Computed values

Compound	Space group	Case	Method	Remark	Result	expt.
monoclinic intermetallic Ag$_7$Al$_3$	Pm, #6	-	r2SCAN meta-GGA	doubtful	density of states within about 0.4 eV of the Fermi level 0.238 states/eV per atom	-
tetragonal scandium ruthenium phosphide (ScRu$_2$P$_2$)	I4/mmm, #139	-	OFR2	-	density of states within about 0.4 eV of the Fermi level 0.383 states/eV per atom	-
trigonal intermetallic PtCu$_4$Ga	P-3m1, #164	-	GGA-PBEsol	-	volume 12.5 Å³ per atom	-
Ti3Mo2Al2C3	R3m	-	r2SCAN meta-GGA	-	lattice constant a 3.037 Å; lattice constant c 48.05 Å	-
Mn6CN2	P-31m	neutral N interstitial, 27-atom cell	GGA-PBEsol	-	density of states within about 0.4 eV of the Fermi level 0.898 states/eV per atom; spin polarisation near the Fermi level 4.70 %; net spin moment of the cell 29.81 μB; largest spin moment on one atom 1.713 μB	-
trigonal intermetallic Mg$_3$RhCu$_2$(10-10) slab	P-3m1, #164	7.6 Å thick film	GGA-PBEsol	-	density of states within about 0.2 eV of the Fermi level 0.379 states/eV per atom	-
orthorhombic hafnium tantalum niobium germanide (Hf$_2$TaNbGe$_2$)	Immm, #71	(100)-oriented surface, 3.8 Å thick film	r2SCAN meta-GGA	-	surface energy 2.38 J/m²	-
orthorhombic ordered Pt$_3$Ge$_{1.5}$Si$_{0.5}$(010) slab	Amm2, #38	7.0 Å thick film	PET-OMat-S (machine-learned potential)	-	surface energy 0.96 J/m²	-
In2Al2PSb3	Cm	(010) surface, 10.9 Å film	DFT-LDA	-	calculated band gap 0.74 eV	-
ilmenite-type MgGeO3	R-3	Zn substituting for Ge, 1 in 8	r2SCAN meta-GGA	-	net spin moment of the cell 2 μB; largest spin moment on one atom 0.227 μB	-
cubic intermetallic RuIr$_7$	Fm-3m, #225	Vac$_{\mathrm{Ru}}^{0}$ center, 32-atom supercell	r2SCAN meta-GGA	-	mean outward shift of the defect site's first shell of neighbours -0.005 Å; largest shift of a host atom 0.005 Å	-
Cs2PbCl2At2	I4/mmm	(100) surface, 5.7 Å film	GGA-PBEsol	-	electron affinity 2.46 eV	-
orthorhombic CuBiSF$_2$	Cmcm, #63	Vac$_{\mathrm{S}}^{0}$ center, 30-atom supercell	r2SCAN meta-GGA	-	largest shift of a host atom 0.765 Å	-
tetragonal nickel gallium oxide (Ni$_2$GaO$_4$)	I4$_1$/amd, #141	Fe$_{\mathrm{Ga}}$ center, 1 out of 4	r2SCAN meta-GGA	-	density of states within about 0.4 eV of the Fermi level 0.430 states/eV per atom; spin polarisation near the Fermi level 96.15 %; net spin moment of the cell 17 μB; largest spin moment on one atom 3.761 μB	-
tetragonal strontium oxide (Sr$_5$O$_4$)	I4/m, #87	Ca$_{\mathrm{Sr}}$ center (5-fold site), 1 out of 20	GGA-PBEsol	-	substitution energy -0.22 eV	-
trigonal HfZr$_2$S$_4$Se$_2$	P-3m1, #164	Vac$_{\mathrm{Se}}^{0}$ center, 63-atom supercell	mTASK	doubtful	net spin moment of the cell 1.933 μB	-
monoclinic intermetallic ScHf$_2$Zn$_9$	C2/m, #12	Ga$_{\mathrm{Zn}}$ center (site 2 of 3), 1 out of 27	r²SCAN+SOC	-	density of states within about 0.4 eV of the Fermi level 0.573 states/eV per atom	-
tetragonal intermetallic La$_4$Pt	I4/m, #87	Ag$_{\mathrm{Pt}}$ center, 1 out of 5	optB88-vdW	doubtful: it includes the strain energy of another functional's geometry	substitution energy 1.69 eV	-
tetragonal intermetallic MgIrZn(110) slab	I4mm, #107	8.9 Å thick film	r2SCAN meta-GGA	-	density of states within about 0.2 eV of the Fermi level 0.537 states/eV per atom	-
tetragonal intermetallic Mg$_2$Pd(101) slab	I4/mcm, #140	8.4 Å thick film	MS-PBEl	doubtful: it includes the strain energy of another functional's geometry	surface energy 1.09 J/m²	-
cubic Mg$_2$Sc$_6$CO	Fm-3m, #225	Cd$_{\mathrm{Mg}}$ center, 1 out of 6	HSE06 hybrid DFT	-	density of states within about 0.4 eV of the Fermi level 0.506 states/eV per atom	-
AgAl7	R-3m	neutral Al vacancy (site 2 of 4), 32-atom cell, Ag-rich	GGA-PBEsol	-	defect formation energy 0.85 eV	-
tetragonal intermetallic ScPd$_5$In$_2$	I4/mmm, #139	Vac$_{\mathrm{Sc}}^{0}$ center, 32 atoms per supercell, pure elements as reference	rMS-RPBEl	doubtful: it includes the strain energy of another functional's geometry	defect formation energy 4.77 eV	-
orthorhombic intermetallic TiW$_3$	Immm, #71	-	HSEsol	-	density of states within about 0.2 eV of the Fermi level 0.609 states/eV per atom; mean Fermi velocity 5.066 10⁵ m/s	-
orthorhombic HfZr$_2$CoNi$_2$Al$_3$	Amm2, #38	-	HSE06 hybrid DFT	-	volume 15.6 Å³ per atom	-
CdI2-type nickel(IV) oxide	-	-	PBEsol+DMFT	-	largest lasting moment of a d shell in the paramagnet 0.025 μB; largest instantaneous moment of a d shell 1.196 μB	-
cubic intermetallic BaBi$_3$	Pm-3m, #221	-	r2SCAN meta-GGA	-	density of states within about 0.2 eV of the Fermi level 0.602 states/eV per atom	-
tetragonal intermetallic BaSr$_8$Ca$_4$(100) slab	I4/m, #87	22.1 Å thick film	HSE06 hybrid DFT	-	density of states within about 0.2 eV of the Fermi level 1.093 states/eV per atom	-
HfTiZr2Co2Si4	C222	-	N12	-	volume 15.5 Å³ per atom	-
HgI2	I41/amd	-	HISS	-	calculated smallest direct gap 2.592 eV; hole mass (harmonic mean over directions) 0.632 m_e	HgI2 (phase not stated): hole mass 1.03 m_e (single crystal, in the basal plane, 1.2 K, cyclotron resonance); HgI2 (tetragonal, P42/nmc): band gap 2.13 eV (300 K, direct)
rhombohedral intermetallic Co$_4$PtNi$_3$	R3m, #160	-	GGA-PBEsol	-	energy of formation 0.05 eV per atom	-
tetragonal barium strontium tungsten oxide (BaSrW$_2$O$_8$)	I-4m2, #119	-	r²SCAN+rVV10	-	mean electron mass 1.03 electron masses	-